Calculations on Ni substituting for Pd (4-fold site) in BaPd2P2 (Cmme) (1 in 12) with PET-OMat-S (machine-learned potential) yield a substitution energy E_sub of 0.4 eV. With HSE, we obtain for substitutional lutetium on the niobium site in tetragonal Nb4O5 (P4_2/nmc) (substitution level 1/16) a substitution energy E_sub of -1.3 eV. With BEEF-vdW, we obtain for substitutional ruthenium on the indium site in monoclinic In2Ge2O7 (substitution level 1/6) (remark: doubtful: it includes the strain energy of another functional's geometry) a substitution energy E_sub of 3.2 eV. Calculations on substitutional rhenium on the gallium site in rhombohedral InGaZnO4 (R3m) (substitution level 1/4) with PET-OMat-S (machine-learned potential) yield a substitution energy E_sub of 4.6 eV. Calculations on substitutional manganese on the nickel site in cubic TiRuNiAl (F-43m) (substitution level 1/8) with mBEEF (remark: doubtful: it includes the strain energy of another functional's geometry) yield a substitution energy E_sub of 0.1 eV. Calculations on substitutional mercury on the indium site in monoclinic InGaAlN3 (Cc) (substitution level 1/6) with r²SCAN yield a substitution energy E_sub of 3.8 eV. Calculations on substitutional iridium on the palladium site in orthorhombic PdSe2 (Pbca) (substitution level 1/8) with PET-MAD-S 1.6 (machine-learned potential) yield a substitution energy E_sub of 0.1 eV. Calculations on N substituting for O (site 1 of 4) in BaCaSn2O6 (Pmn21) (1 in 24) with r²SCAN yield a substitution energy E_sub of 5.1 eV. Calculations on substitutional palladium on the platinum site in cubic LiLaPtSn (F-43m) (substitution level 1/8) with r²SCAN+SOC yield a substitution energy E_sub of 0.3 eV. With HSE, we obtain for Sb substituting for Mo in Mo2GaC MAX phase (P63/mmc) (1 in 16) (remark: doubtful: it includes the strain energy of another functional's geometry) a substitution energy E_sub of 4.3 eV. With r²SCAN, we obtain for substitutional selenium on the arsenic site (site 2 of 4) in rhombohedral InGa2Al3As6 (R3) (substitution level 1/24) (remark: doubtful) a substitution energy E_sub of 0.5 eV. With r²SCAN+SOC, we obtain for substitutional chlorine on the phosphorus site in hexagonal HfZrAsP (P6_3mc) (substitution level 1/8) (remark: doubtful: it includes the strain energy of another functional's geometry) a substitution energy E_sub of 2.2 eV. Calculations on substitutional phosphorus on the oxygen site (site 8 of 8) in orthorhombic HfNbTi2O8 (Pmm2) (substitution level 1/16) with r²SCAN+D3(BJ) yield a substitution energy E_sub of 5.8 eV. Calculations on substitutional rhenium on the silicon site in cubic Bi4Si3O12 (I-43d) (substitution level 1/6) with MACE-MPA-0 (machine-learned potential) yield a substitution energy E_sub of 5.5 eV. Calculations on substitutional magnesium on the zinc site (11-fold site) in hexagonal LaPt4Zn6 (P-6m2) (substitution level 1/18) with PET-OMAD-S (machine-learned potential) yield a substitution energy E_sub of -0.4 eV. With r²SCAN+rVV10, we obtain for substitutional iron on the calcium site in powellite (CaMoO4) (substitution level 1/4) a substitution energy E_sub of 5.9 eV. With GGA-PBEsol, we obtain for Si substituting for Ge (site 1 of 3) in La2Ni3PtGe4 (C222) (1 in 12) a substitution energy E_sub of -0.2 eV. With MACE-MPA-0 (machine-learned potential), we obtain for Sb substituting for As (site 2 of 3) in InGa6As7 (R3) (1 in 14) a substitution energy E_sub of 0.6 eV. Calculations on substitutional silicon in fcc Pd (substitution level 1/27) with GGA-PBEsol yield a substitution energy E_sub of -2.1 eV. Calculations on substitutional palladium on the nickel site (4-fold site) in tetragonal Sr2IrNi3Sn4 (P-4m2) (substitution level 1/12) with SevenNet-0 (machine-learned potential) yield a substitution energy E_sub of -0.7 eV. With r²SCAN+SOC, we obtain for substitutional zirconium on the calcium site in tetragonal Ca2PtZn3Ga4 (P-4m2) (substitution level 1/8) (remark: doubtful: it includes the strain energy of another functional's geometry) a substitution energy E_sub of 0.8 eV. With PET-MAD-S 1.6 (machine-learned potential), we obtain for Sn substituting for Mg in post-perovskite MgGeO3 (Cmcm) (1 in 6) a substitution energy E_sub of 5.9 eV. Calculations on P substituting for S (5-fold site) in RhCo8S8 (I4/mmm) (1 in 16) with GGA-PBEsol yield a substitution energy E_sub of 0.1 eV. With r²SCAN+SOC, we obtain for substitutional gold on the rhodium site in cubic Zr6RhSn (Pm-3) (substitution level 1/4) a substitution energy E_sub of -0.5 eV. With PET-OMat-S (machine-learned potential), we obtain for substitutional beryllium on the zinc site in orthorhombic ZnGeN2 (substitution level 1/8) a substitution energy E_sub of -1.3 eV. With r²SCAN+rVV10, we obtain for Cl substituting for F in CrNiF6 (R-3) (1 in 24) a substitution energy E_sub of 2.6 eV. With r²SCAN, we obtain for substitutional lithium (site 1 of 2) in ST12 Ge (substitution level 1/48) a substitution energy E_sub of 1.4 eV. With HSE, we obtain for substitutional zinc on the tin site (site 2 of 3) in orthorhombic La4GaSn3 (Pmm2) (substitution level 1/12) a substitution energy E_sub of 1.7 eV. With HSE, we obtain for substitutional zirconium on the yttrium site (next to 3 P and 3 Te) in rhombohedral Y8P3Te4Se (R-3m) (substitution level 1/16) a substitution energy E_sub of 1.2 eV. With optB88-vdW, we obtain for substitutional zirconium on the hafnium site in rhombohedral Hf2V3Fe (R-3m) (substitution level 1/8) (remark: doubtful: it includes the strain energy of another functional's geometry) a substitution energy E_sub of 0.1 eV. With r²SCAN, we obtain for substitutional zirconium on the calcium site in hexagonal CaC6 (P6_3/mmc) (substitution level 1/8) (remark: doubtful) a substitution energy E_sub of 1.3 eV. Calculations on substitutional carbon on the oxygen site in cubic Mg2GeO4 (Fd-3m) (substitution level 1/32) with r²SCAN+rVV10 yield a substitution energy E_sub of 8.1 eV.